DFT results

Formula; Theory; Result
orthorhombic WTe2 (001)/hexagonal AlN (0001)A interface; r²SCAN+rVV10; shortest interatomic distance across the interface 2.96 Å
Fd-3m LaRu2(100) on Fm-3m LiCl(100); r²SCAN+rVV10; "shortest interatomic distance across the interface 2.64 Å; interfacial dipole energy -0.534 eV"
cubic KF (100)/rhombohedral LaAlO3 (01-12) interface; r²SCAN+rVV10; shortest interatomic distance across the interface 2.54 Å
cubic Au (100)/tetragonal ZnSb2O6 (100) interface; r²SCAN+rVV10; "shortest interatomic distance across the interface 2.17 Å; interfacial dipole energy -1.39 eV"
cubic Co2MnSi (110)/cubic MgSe (100) interface; r²SCAN+rVV10; "shortest interatomic distance across the interface 2.62 Å; interfacial dipole energy 1.43 eV"
P21/c MoO2(10-1) on P3121 GeO2(10-10), fit 2; r²SCAN+rVV10; "shortest interatomic distance across the interface 1.79 Å; interfacial dipole energy -1.06 eV"
Pm-3m TmTl(110) on Fm-3m LiCl(100); r²SCAN+rVV10; "shortest interatomic distance across the interface 2.77 Å; interfacial dipole energy 1.49 eV"
hexagonal WC (10-10)/cubic C (100) interface; r²SCAN+rVV10; shortest interatomic distance across the interface 1.42 Å
Fm-3m Au(110) on P3221 SiO2(01-11); r²SCAN+rVV10; shortest interatomic distance across the interface 2.12 Å
tetragonal La2BiO2 (101)/cubic Na2Te (110) interface; r²SCAN+rVV10; "shortest interatomic distance across the interface 2.16 Å; interfacial dipole energy -0.259 eV"
cubic CuI (111)A/rhombohedral B (10-11) interface; r²SCAN+rVV10; "shortest interatomic distance across the interface 2.05 Å; interfacial dipole energy -0.877 eV"
hexagonal GaN (10-10)/6H SiC (10-10) interface, lattice match 3; r²SCAN+rVV10; "shortest interatomic distance across the interface 1.74 Å; interfacial dipole energy -1.07 eV"